DFT results

- orthorhombic-I O₂Zr(121) slab: DFT-r2SCAN ionization potential (IP) 7.05 eV
- N₁₅O₃W₁₀ [P3m1, #156]: DFT-HSE06 net magnetic moment μ 0.00 Bohr magnetons per atom
- CS₂V₃ [P6₃/mmc, #194]: DFT-r2SCAN theoretical density 5.16 g/cc, decomposition energy (negative if stable) 172 meV atom⁻¹, cohesive energy 5.50 eV/atom, density of states at the Fermi level 0.48 per eV per atom
- Ga2MoO6 [Pbcn]: PET-MAD, harmonic, on a structure that the potential relaxed and DFT didn't lowest zone-center optical phonon frequency (MLIP, imaginary shown as negative) -47 1/cm, ω_max(Γ) (MLIP, no LO-TO splitting) 921 1/cm, MLIP-predicted frequency of the softest cell-doubling mode (negative for an unstable mode) -40 1/cm, largest imaginary phonon frequency from a machine-learning potential (given as negative, 0 if none) -47 1/cm, highest phonon wavenumber calculated with a machine-learning force field 921 1/cm
- Au₃Ni₄Pd₅ [P4/mmm, #123]: DFT-r2SCAN theoretical density 13.27 g/cc, decomposition energy (negative if stable) 34 meV atom⁻¹, cohesive energy 4.14 eV/atom, density of states at the Fermi level 0.56 per eV per atom
- CZr₉ [Cmmm, #65]: DFT-r2SCAN net magnetic moment μ 0.00 Bohr magnetons per atom
- ThFe6Ni6 [P4/nmm]: DFT-r2SCAN net magnetic moment μ 1.53 Bohr magnetons per atom
- MnRhSi [Pnma, #62]: DFT-r2SCAN bulk elastic modulus 156 GPa
- Nb₅O₁₅Sr₄ [C2/m, #12]: DFT-r2SCAN formation enthalpy -3.12 eV/atom
- Ca2(BO3)F [Pnma]: DFT-HSE06 calculated minimum direct band gap 6.09 eV
- Ti2RuO5 [Pmn21]: r²SCAN+U formation enthalpy -2.66 eV/atom
- B₆GaMn₂₂ [F-43m, #216]: DFT-r2SCAN bulk elastic modulus 111 GPa
- MnSb₃Ti₂(10-11) slab [P6₃/mmc, #194]: DFT-r2SCAN surface formation energy 1.05 J m-2
- perovskite BaS₃Zr [Pnma, #62]: r²SCAN+rVV10 volume 24.9 A^3/atom
- Co₃Mn₂(01-18) slab [R-3m, #166]: DFT-r2SCAN surface formation energy 2.48 J m-2
- Cu₂O₂Zn [P4₁2₁2, #92]: DFT-r2SCAN net magnetic moment μ 0.00 Bohr magnetons per atom
- CuMgMo₂N₃ [Pc, #7]: DFT-r2SCAN volume 10.2 A^3/atom
- O₇TiW₂ [P2₁, #4]: r²SCAN+U+rVV10 (remark: the magnetic order is undecided) net magnetic moment μ 0.20 Bohr magnetons per atom
- CuAgBi [I4/mmm]: r²SCAN+rVV10 theoretical density 10.65 g/cc, decomposition energy (negative if stable) 136 meV atom⁻¹, cohesive energy 3.15 eV/atom, density of states at the Fermi level 0.45 per eV per atom
- As₄MgNi₅ [P4₁, #76]: r²SCAN+rVV10 net magnetic moment μ 0.00 Bohr magnetons per atom
- F₈TaY [P2₁/c, #14]: r²SCAN+rVV10 volume 12.3 A^3/atom
- Ba₂CuHgO₄ [P4/mmm, #123]: DFT-HSE06 calculated E_g 1.58 eV
- Al₃La₃O₁₈ReSr₃Ti₂ [P1, #1]: DFT-HSE06 formation enthalpy -3.16 eV/atom
- O₆Sn₂V [Pmn2₁, #31]: r²SCAN+U+rVV10 formation enthalpy -2.13 eV/atom